| Crystal | Symmetry | Functional | Remark | In4SnO8–Al4SnO8 mixing energy (C2/m endmembers as reference) [meV/atom] |
|---|---|---|---|---|
| AlIn3SnO8 | Cm | r2SCAN0 | doubtful: it includes the strain energy of another functional's geometry | 4.073 |